Q: What does DD-PBE0 on HSE06 geometries give for the C_{N}-C_{N} complex in AlN (aluminum nitride) (charge -1, spin 1/2, about Cs symmetry, nucleus: Al with 3 N at 1.89 to 1.92 Å and 1 C at 1.92 Å, 1.92 Å from the atom with the most spin, mean of 2 alike)?
A: The ²⁷Al CQ is -6.25 MHz and the Voronoi atomic spin population ρ is 0.023 electrons.